{"formula": "Zr4AuSnC2", "sg": "P-6m2, #187", "xc": "GGA-PBEsol", "remark": "without LO-TO splitting", "maximum zone-center phonon frequency (no LO-TO splitting) [cm⁻¹]": 556}
{"formula": "LiTaIrAl", "sg": "F-43m", "case": "+3% biaxial strain in the (001) plane", "xc": "r²SCAN", "remark": "without LO-TO splitting", "maximum zone-center phonon frequency (no LO-TO splitting) [cm⁻¹]": 450}
{"formula": "Ca4OS3", "sg": "Pmn21", "xc": "PBE0", "remark": "without LO-TO splitting", "maximum zone-center phonon frequency (no LO-TO splitting) [cm⁻¹]": 379}
{"formula": "K2ZrH6", "sg": "P-62m, #189", "xc": "PET-OMat-S+D3(BJ) (machine-learned potential)", "remark": "without LO-TO splitting", "maximum zone-center phonon frequency (no LO-TO splitting) [cm⁻¹]": 1365}
{"formula": "Zn3Cd3SeTe5", "sg": "P3m1, #156", "xc": "PET-MAD-S 1.6 (machine-learned potential)", "remark": "without LO-TO splitting", "maximum zone-center phonon frequency (no LO-TO splitting) [cm⁻¹]": 202}
{"formula": "SrLa2SnO6", "sg": "R-3, #148", "case": "-4.5% uniaxial strain along [11-20], other dimensions held", "xc": "GGA-PBEsol", "remark": "without LO-TO splitting", "maximum zone-center phonon frequency (no LO-TO splitting) [cm⁻¹]": 650}
{"formula": "BeCdSn2SbAs3", "sg": "Cm, #8", "xc": "SG4", "remark": "without LO-TO splitting", "maximum zone-center phonon frequency (no LO-TO splitting) [cm⁻¹]": 507}
{"formula": "CdSe", "sg": "R3m, #160", "case": "-3% uniaxial strain along [1-100]", "xc": "PET-MAD-S 1.6 (machine-learned potential)", "remark": "without LO-TO splitting", "maximum zone-center phonon frequency (no LO-TO splitting) [cm⁻¹]": 200}
{"formula": "Ti3Co2Ir3", "sg": "P-62m, #189", "case": "-3.6% uniaxial strain along [0001]", "xc": "r²SCAN", "remark": "without LO-TO splitting", "maximum zone-center phonon frequency (no LO-TO splitting) [cm⁻¹]": 281}
{"formula": "CdSn3TeSSe2", "sg": "Amm2", "case": "on the lattice of CdZn3TeSSe2", "xc": "SevenNet-0 (machine-learned potential)", "remark": "without LO-TO splitting", "maximum zone-center phonon frequency (no LO-TO splitting) [cm⁻¹]": 278}
{"formula": "HfCuZn6", "sg": "P4/mmm, #123", "xc": "r²SCAN", "remark": "without LO-TO splitting", "maximum zone-center phonon frequency (no LO-TO splitting) [cm⁻¹]": 209}
{"formula": "SrCaNI", "sg": "P-3m1", "case": "-1.5% biaxial strain in the (0001) plane, other dimensions held", "xc": "r²SCAN", "remark": "without LO-TO splitting", "maximum zone-center phonon frequency (no LO-TO splitting) [cm⁻¹]": 460}
{"formula": "CdZn2Te3", "sg": "Cc, #9", "xc": "bond-order (force field)", "remark": "without LO-TO splitting", "maximum zone-center phonon frequency (no LO-TO splitting) [cm⁻¹]": 239}
{"formula": "InAl4P5", "sg": "I-4m2, #119", "xc": "r²SCAN", "remark": "without LO-TO splitting", "maximum zone-center phonon frequency (no LO-TO splitting) [cm⁻¹]": 473}
{"formula": "Hf4GeC2P", "sg": "P-6m2", "xc": "PET-OMAD-S (machine-learned potential)", "remark": "without LO-TO splitting", "maximum zone-center phonon frequency (no LO-TO splitting) [cm⁻¹]": 559}
{"formula": "TaMoRuPt", "sg": "Pmmm, #47", "xc": "GGA-PBEsol", "remark": "without LO-TO splitting", "maximum zone-center phonon frequency (no LO-TO splitting) [cm⁻¹]": 225}